crystal  space group  case  functional  remark  result
perovskite CaCrO3 (001)  -  thickness t = 5.2 Å  HSE06  not the ground state  largest spin moment on one atom 1.668 μB
Y3RhPd2In2Sn  #8  neutral Sn antisite on the In site (Sn_In), 27-atom supercell, referenced to the pure elements  r²SCAN+SOC  doubtful: it includes the strain energy of another functional's geometry  formation energy -0.40 eV